Computed values

[DFT (r2SCAN)] nitrogen diffusion along the CSL heterointerface of Ir(111) and O-terminated low-quartz SiO2(0001), matched at 13:4 surface cells, rotated by 13.9°, SiO2 strained by -0.4% and -0.4% (remark: this method missed its lab check; an idealized interface): excess energy of N on a substitutional site over the most favorable N configuration there = 1.19 eV